Computed values

PBEsol+DMFT gives Sc2Co7NiAl2 (Pm) (far pair) a largest long-lived d-shell local moment in the paramagnetic state of 0.518 μ_B and a max. d-shell μ_inst of 1.510 μ_B.
PBEsol+DMFT gives the Pt3Fe2V (110) surface (No. 123) (7.6 Å film) a largest long-lived d-shell local moment in the paramagnetic state of 2.873 μ_B and a max. d-shell μ_inst of 3.000 μ_B.
PBEsol+DMFT gives Pt3Fe2W (No. 123) a largest long-lived d-shell local moment in the paramagnetic state of 2.629 μ_B and a max. d-shell μ_inst of 2.824 μ_B.
PBEsol+DMFT predicts that Fe3C (Pnma) has a largest long-lived d-shell local moment in the paramagnetic state of 0.851 μ_B, a max. d-shell μ_inst of 1.969 μ_B and a quasiparticle mass enhancement 1/Z of 1.991.
PBEsol+DMFT gives the (11-20) surface of VTlF2 (R-3m) (9.8 Å film) a largest long-lived d-shell local moment in the paramagnetic state of 2.984 μ_B and a max. d-shell μ_inst of 3.015 μ_B.
PBEsol+DMFT predicts that a neutral vacancy on the Mo sublattice (site 1 of 3) in ordered Nb2W0.5Mo2.5 (No. 123) (40-atom cell) has a largest long-lived d-shell local moment in the paramagnetic state of 0.101 μ_B and a max. d-shell μ_inst of 1.751 μ_B.
PBEsol+DMFT gives an Os-on-Fe substitution in FeNb5 (No. 123) (1 in 4) a largest long-lived d-shell local moment in the paramagnetic state of 0.685 μ_B and a max. d-shell μ_inst of 1.931 μ_B.
PBEsol+DMFT gives FeSnMgF6 (No. 5) a largest long-lived d-shell local moment in the paramagnetic state of 3.919 μ_B and a max. d-shell μ_inst of 3.929 μ_B.
PBEsol+DMFT gives the GaRhZr (10-10) surface (No. 189) (6.2 Å film) a largest long-lived d-shell local moment in the paramagnetic state of 0.048 μ_B, a max. d-shell μ_inst of 1.216 μ_B and a quasiparticle mass enhancement 1/Z of 1.020.
PBEsol+DMFT gives MnNiZnCd5 (Amm2) a largest long-lived d-shell local moment in the paramagnetic state of 3.179 μ_B and a max. d-shell μ_inst of 3.346 μ_B.
PBEsol+DMFT gives CuSnF6 (P-1) a largest long-lived d-shell local moment in the paramagnetic state of 0.970 μ_B and a max. d-shell μ_inst of 0.987 μ_B.
PBEsol+DMFT gives a Nb-on-Sn substitution in orthorhombic stannous sulfide (No. 62) (1 in 16) a largest long-lived d-shell local moment in the paramagnetic state of 2.611 μ_B and a max. d-shell μ_inst of 2.854 μ_B.